Computed values

When a Pb monomer on Al(111) is calculated with r2SCAN+rVV10, the distance to the nearest Al atom (at the easiest hop's saddle) is 2.78 Å, the height above the clean surface's outermost atom (at the easiest hop's saddle) is 2.23 Å and the magnitude of its Hirshfeld spin moment (at the easiest hop's saddle) is 0.00 μB.